First-principles data

[r2SCAN] La2NiPtGe6 (P4mm): average volume per atom = 20 Å^3/atom
[r²SCAN+rVV10] CsFeSnS4 (Cm): average volume per atom = 30 Å^3/atom
[r2SCAN] Sc₆Be₅Si₇ (P6̄2m), spin-paired calculation: average volume per atom = 15 Å^3/atom
[r2SCAN] Zr5Cr5P5H3 (Pmmn): average volume per atom = 13 Å^3/atom